At the HISS level, Mo₄Ru₆CoNi (space group Cm, #8) (uniaxially strained by -1.5% along [001]) shows a density of states within about 0.4 eV of the Fermi level of 0.676 states/eV per atom.